Simulation summary

## ZrAgZn$_{14}$ [No. 38]
r2SCAN results
hyperbolic bandwidth: 0.00 eV
mean imaginary dielectric constant ε₂ due to interband transitions at wavelengths of 800 to 2500 nm: 70

## Zn$_{3}$AsI$_{2}$Cl [No. 6]
r²SCAN+rVV10 results
effective mass of electrons at an angle of 15° to the normal of the ab plane: 0.26 m0
electron effective mass perpendicular to that direction: 0.22 m0

## Tl2SrPuCl8 [P2/m]
r²SCAN+rVV10 results
electron DOS mass m$_{de}$: 10 m0
conduction-band effective DOS at room temperature: 8.3e+20 cm^-3
splitting between the lowest CB and the next like-spin CB: 0.00 eV
m$_{h}$*: 1.1 m0
m*$_{DOS}$,h: 1.1 m0
effective DOS N$_{v}$ (T = 300 K): 2.9e+19 cm^-3

## SrIr$_{4}$Ge$_{6}$ [No. 121]
r2SCAN results
interband ε$_{2}$ at 0.5 eV: 27
interband ε$_{2}$ at 0.75 eV: 9.0
interband ε$_{2}$ at 1 eV: 6.2
interband ε$_{2}$ at 1.25 eV: 8.0
interband ε$_{2}$ at 1.5 eV: 5.6
interband ε$_{2}$ at 2 eV: 12

## NH$_{4}$CaCl$_{3}$ [No. 26]
r²SCAN shifted to the HSE06 gap results
n(0): 1.63
electronic part of the relative permittivity (ε$_{el}$): 2.65
real refractive index (589 nm): 1.65
birefringence Δn at long wavelengths: 0.003
optical anisotropy Δn (589 nm): 0.003
Abbe's number: 47

## CsAgCdTe$_{2}$ [No. 119]
HSE06 results
computed smallest direct gap: 1.86 eV
computed band-gap energy (incl. SOC): 1.60 eV
computed E$_{g}$^dir (with SOC): 1.60 eV

## LiGaH$_{3}$ [No. 14]
r2SCAN results
EFG V$_{zz}$ (Li): 0.097 ×10²¹ V/m²
η$_{Q}$(Li): 0.48
magnitude of e²qQ/h at the Li site: 0.094 MHz
frequency of the uppermost Li NQR line: 0.049 MHz
EFG V$_{zz}$ (Ga): 6.22 ×10²¹ V/m²
η$_{Q}$(Ga): 0.97

## V$_{3}$Al [No. 123]
r2SCAN results
ΔE$_{f}$: -0.21 eV/atom